Simulation summary

Ba₄SnS₅ in I4
functional: r²SCAN+rVV10, calibrated
isomer shift of ¹¹⁹Sn: 3.59 mm/s

LuIrSn in P6̄2m, element: Sn
functional: r²SCAN, calibrated
isomer shift of ¹¹⁹Sn: 1.57 mm/s